Computed values

Calculations on the gas-phase reaction SnH3(OSiMe3) → SnH2 + SiMe3(OH) with transition-state theory on PBE0-D3(BJ) (remark: not checked against measurements) yield a log10 of the HPL rate constant k∞ in s⁻¹ at 200 °C of -8.9, a log10 of the HPL rate constant k∞ in s⁻¹ at 300 °C of -5.0 and a log10 of the HPL rate constant k∞ in s⁻¹ at 400 °C of -2.3. Calculations on rearranged RuO2H2⁺ → Ru(O)H2 + O⁺ (gas phase) with ωB97M-V//ωB97X-D3(BJ) (remark: not checked against measurements) yield an energy of dissociation at 0 K of 8.69 eV.